r²SCAN run on Al6Fe [Cmcm, no. 63], Fe-57 Moessbauer spectrometry finished: Fe Mössbauer shift δ (w.r.t. alpha-Fe) = 0.17 mm/s, quadrupole splitting (QS) at the Fe site = 0.35 mm/s, EFG tensor eigenvalue Vzz for Fe = 2.12 ×10²¹ V/m², EFG asymmetry (Fe) = 0.10
r²SCAN run on FeCo5Zn2B2 [P4/mbm], 57Fe Mössbauer spectrum finished: Fe Mössbauer shift δ (w.r.t. alpha-Fe) = -0.22 mm/s, quadrupole splitting (QS) at the Fe site = -0.48 mm/s, EFG tensor eigenvalue Vzz for Fe = -2.52 ×10²¹ V/m², EFG asymmetry (Fe) = 0.92, integrated spin magnetisation in the sphere centred on the iron site = 3.02 Bohr magnetons
r²SCAN run on FeCr3 [P2/m, no. 10], Fe-57 Moessbauer spectrometry finished: Fe Mössbauer shift δ (w.r.t. alpha-Fe) = -0.11 mm/s, quadrupole splitting (QS) at the Fe site = -0.09 mm/s, EFG tensor eigenvalue Vzz for Fe = -0.52 ×10²¹ V/m², EFG asymmetry (Fe) = 0.43, integrated spin magnetisation in the sphere centred on the iron site = 0.57 Bohr magnetons
r2SCAN+rVV10 run on C19H15FeNO3 [P-1], 57Fe Mössbauer spectrum finished: Fe Mössbauer shift δ (w.r.t. alpha-Fe) = 0.40 mm/s, quadrupole splitting (QS) at the Fe site = 1.78 mm/s, EFG tensor eigenvalue Vzz for Fe = 10.6 ×10²¹ V/m², EFG asymmetry (Fe) = 0.21
r²SCAN run on HfFe2P2 [I4/mmm], 57Fe Mössbauer spectrum finished: Fe Mössbauer shift δ (w.r.t. alpha-Fe) = 0.19 mm/s, quadrupole splitting (QS) at the Fe site = -0.03 mm/s, EFG tensor eigenvalue Vzz for Fe = -0.152 ×10²¹ V/m², EFG asymmetry (Fe) = 0.00
r²SCAN run on Fe2Sc2Pa [Immm, no. 71], Fe-57 Moessbauer spectrometry finished: Fe Mössbauer shift δ (w.r.t. alpha-Fe) = -0.36 mm/s, quadrupole splitting (QS) at the Fe site = 0.55 mm/s, EFG tensor eigenvalue Vzz for Fe = 3.17 ×10²¹ V/m², EFG asymmetry (Fe) = 0.49
r²SCAN run on FeNbLiGe [F-43m, no. 216], Fe-57 Moessbauer spectrometry finished: Fe Mössbauer shift δ (w.r.t. alpha-Fe) = 0.03 mm/s, quadrupole splitting (QS) at the Fe site = 0.00 mm/s
r²SCAN run on Sn2PdFeTa2 [I-42d, no. 122], Fe-57 Moessbauer spectrometry finished: Fe Mössbauer shift δ (w.r.t. alpha-Fe) = -0.11 mm/s, quadrupole splitting (QS) at the Fe site = 0.14 mm/s, EFG tensor eigenvalue Vzz for Fe = 0.82 ×10²¹ V/m², EFG asymmetry (Fe) = 0.00
r²SCAN run on Hf6FePt2 [Amm2], 57Fe Mössbauer spectrum finished: Fe Mössbauer shift δ (w.r.t. alpha-Fe) = -0.59 mm/s, quadrupole splitting (QS) at the Fe site = 0.89 mm/s, EFG tensor eigenvalue Vzz for Fe = 4.94 ×10²¹ V/m², EFG asymmetry (Fe) = 0.70
r2SCAN+rVV10 run on C26H18Cl6FeN10S2 [P-1], 57Fe Mössbauer spectrum finished: Fe Mössbauer shift δ (w.r.t. alpha-Fe) = 0.37 mm/s, quadrupole splitting (QS) at the Fe site = -0.50 mm/s, EFG tensor eigenvalue Vzz for Fe = -2.96 ×10²¹ V/m², EFG asymmetry (Fe) = 0.22
r2SCAN+rVV10 run on C28H20Cl6FeN4 [P-1, no. 2], Fe-57 Moessbauer spectrometry finished: Fe Mössbauer shift δ (w.r.t. alpha-Fe) = 0.40 mm/s, quadrupole splitting (QS) at the Fe site = 1.82 mm/s, EFG tensor eigenvalue Vzz for Fe = 10.8 ×10²¹ V/m², EFG asymmetry (Fe) = 0.28
r²SCAN run on ZrFe4P12 [Im-3], 57Fe Mössbauer spectrum finished: Fe Mössbauer shift δ (w.r.t. alpha-Fe) = -0.05 mm/s, quadrupole splitting (QS) at the Fe site = 0.68 mm/s, EFG tensor eigenvalue Vzz for Fe = 4.10 ×10²¹ V/m², EFG asymmetry (Fe) = 0.00
r²SCAN run on FeNpC2 [Amm2, no. 38], Fe-57 Moessbauer spectrometry finished: Fe Mössbauer shift δ (w.r.t. alpha-Fe) = -0.03 mm/s, quadrupole splitting (QS) at the Fe site = 1.57 mm/s, EFG tensor eigenvalue Vzz for Fe = 8.74 ×10²¹ V/m², EFG asymmetry (Fe) = 0.69, integrated spin magnetisation in the sphere centred on the iron site = 1.62 Bohr magnetons
r²SCAN run on AlFeHf4 [P4/mcc, no. 124], Fe-57 Moessbauer spectrometry finished: Fe Mössbauer shift δ (w.r.t. alpha-Fe) = -0.55 mm/s, quadrupole splitting (QS) at the Fe site = -0.88 mm/s, EFG tensor eigenvalue Vzz for Fe = -5.29 ×10²¹ V/m², EFG asymmetry (Fe) = 0.00
r2SCAN+rVV10 run on FeSrTl2Cl6 [P21/c, no. 14], Fe-57 Moessbauer spectrometry finished: Fe Mössbauer shift δ (w.r.t. alpha-Fe) = 1.06 mm/s, quadrupole splitting (QS) at the Fe site = 3.21 mm/s, EFG tensor eigenvalue Vzz for Fe = 19.3 ×10²¹ V/m², EFG asymmetry (Fe) = 0.05, integrated spin magnetisation in the sphere centred on the iron site = 3.56 Bohr magnetons
r2SCAN+rVV10 run on C30H22Fe2N4O4 [P-1, no. 2], Fe-57 Moessbauer spectrometry finished: Fe Mössbauer shift δ (w.r.t. alpha-Fe) = 0.41 mm/s, quadrupole splitting (QS) at the Fe site = 1.94 mm/s, EFG tensor eigenvalue Vzz for Fe = 11.6 ×10²¹ V/m², EFG asymmetry (Fe) = 0.08